Calculated properties

diamond cubic Si [Fd3̄m], Al–Au defect pair (Al_Si–Au_Si), charge 0, spin 1, about C3v symmetry, nucleus: Si with 4 Si at 2.35 to 2.36 Å, 5.94 Å from the atom with the most spin, mean of 6 alike by DD-PBE0 on HSE06 geometries (remark: the ground state is unsure; the isotropic part lacks core polarization) → Si-29 contact hyperfine constant -7.74 MHz, axial spin-dipolar term b of the ²⁹Si A-tensor (A∥ = a_iso + 2b) -2.16 MHz
gas-phase dissociation SeMe(OSiMe3) → SeMe + OSiMe3 by ωB97M-V//ωB97X-D3(BJ) (remark: not checked against measurements) → D_0 2.76 eV